r²SCAN run on Ca1 Pt5 Si12 (C2/m, monoclinic) finished: elongation of the equilibrium shape = 1.04, flatness of the equilibrium shape = 1.247, share of the equilibrium shape on its main form of face = 19 %, mean surface energy of the equilibrium shape = 1.16 J/m², formation energy of a 5 nm particle = -0.324 eV per atom, sphericity of the equilibrium shape = 0.94
r²SCAN+rVV10 run on S4 Sn1 Zn2 (I4̄, tetragonal) finished: bulk modulus = 48 GPa
r²SCAN run on Al6 Mn1 Ta6 (R3̄m, rhombohedral), (101̄1)-oriented surface finished: surface energy = 2.3 J/m²
r²SCAN run on Ca3 Ge7 Ni2 (Cmmm, orthorhombic) finished: net moment = 0.0 μB per atom
r²SCAN+rVV10 run on Cu1 Rb1 Te3 Th1 (Cmcm, orthorhombic) finished: net moment = 0.0 μB per atom
r²SCAN+rVV10 run on Br5 Cs2 Nb1 Se1 (I4mm, tetragonal), (100)-oriented surface (remark: on (100), next to Nb and Se) finished: barrier to splitting gaseous H2 in the try's functional = 1.36 eV, barrier to splitting adsorbed H2 in the try's functional = 1.44 eV, transition-state energy for splitting H2 in the try's functional = 1.36 eV, energy of H2's fragments side by side in the try's functional = 0.87 eV
derived from HSE06, and from the study of doping limits (r²SCAN, against HSE06's band edges) run on ilmenite-type CuVO₃ (R3̄, rhombohedral) finished: span between the two doping limits = 0.95 eV
r²SCAN run on Hf2 N4 Zr1 (Cmcm, orthorhombic) finished: energy of formation = -1.9 eV per atom
r²SCAN run on dicobalt boride (I4/mcm, tetragonal), (112)-oriented surface finished: surface energy = 2.8 J/m²
r²SCAN run on Ni7SnP2 (I4/mmm) finished: largest atomic moment = 0.05 μB, magnetisation = 0.03 T, size of the spin polarisation at Fermi level = 1 %
r²SCAN run on Li5GaGe2O8 (P21) finished: volume = 11 Å³ per atom
r²SCAN+rVV10 run on zinc-blende BeS (F-43m) finished: energy of formation = -1.2 eV per atom [observed: formation enthalpy -56 kcal/mol, or -1.21 eV/atom (zincblende, 298.15 K, solution calorimetry)]
r²SCAN run on Ga1 Hf2 O1 (P6₃/mmc, hexagonal) finished: volume = 15 Å³ per atom
r²SCAN run on As1 Ni2 Si1 (Pbca, orthorhombic), C interstitial defect (Cᵢ) finished: binding energy of one added C atom = -2.75 eV, volume that one added C atom takes up = 7.8 Å³, change of the cell's net moment with one C atom added = 0.00 μB
B3LYP run on Ga32 O47 Te1 (C2, monoclinic) finished: volume = 10 Å³ per atom
r²SCAN run on Sc3 Zn1 (Pm3̄m, cubic) finished: volume = 21 Å³ per atom
r²SCAN run on Fe5CoGa6 (P2/m) finished: bulk modulus = 143 GPa
r²SCAN run on Hf6CN2 (P-31m), (2-1-12) surface finished: work function = 3.1 eV
r²SCAN run on Ca2Rh3Si (R-3m) finished: bulk modulus = 129 GPa
r²SCAN run on C40 niobium disilicide, (112̄1)-oriented surface finished: work function = 4.3 eV [observed: NbSi2 (P6222): work function 4.18 eV (298 K)]
HSE06 run on Au1 P1 Se1 (Pnma, orthorhombic) finished: computed band gap = 0.0 eV
r²SCAN+rVV10 run on Cd2 Mg1 Te4 Zn1 (I4̄, tetragonal), neutral missing Te atom (v(Te)) finished: change of the net moment by a vacancy = 0.00 μB
r²SCAN+rVV10 run on Nd2 O5 Se2 Ti2 (I4/mmm, tetragonal) finished: shear modulus = 57 GPa, Young's modulus = 147 GPa
HSE06+D3 run on F5 O2 Sb3 (P2/c, monoclinic) finished: computed band gap = 5.0 eV